DFT results

| formula | symmetry | theory | energy of formation [eV/atom] |
|---|---|---|---|
| strontium zirconium oxide Sr3Zr2O7 | I4/mmm, no. 139 | DFT-r2SCAN | -3.45 |
| calcium titanium carbide CaTiC | P4/nmm, no. 129 | DFT-r2SCAN | -0.22 |
| magnesium titanium selenide Mg3TiSe5 | P-3m1, no. 164 | r²SCAN+rVV10 | -1.36 |
| LiMgNiFeO4 | I-4m2, no. 119 | r²SCAN+U | -2.04 |
| V3Fe5Zn2 | P4/mmm | DFT-r2SCAN | -0.10 |
| osmium trioxide (OsO3) | P21/c, no. 14 | r²SCAN+rVV10 | -0.99 |
| BeAl2SiN4 | Pc, no. 7 | DFT-r2SCAN | -1.50 |
| barium strontium iron nitride Ba2SrFeN3 | R-3, no. 148 | DFT-r2SCAN | -0.75 |
| copper iridium oxide CuIrO3 | P2/m, no. 10 | DFT-r2SCAN | -0.82 |
| Ni2InSb3 | P21 | r²SCAN+rVV10 | -0.16 |
| SbB2O2F5 | P-1, no. 2 | r²SCAN+rVV10 | -2.66 |
| NaSb2Si2O6N | R32 | DFT-r2SCAN | -1.93 |
| BiB2Se6 | P2/c, no. 13 | r²SCAN+rVV10 | -0.20 |
| thorium tungsten oxide Th2W2O7 | Fd-3m, no. 227 | r²SCAN+U | -2.96 |
| PtHfTeSe6 | P3m1, no. 156 | r²SCAN+rVV10 | -0.65 |
| SrTeF6 | P21/c | DFT-r2SCAN | -2.99 |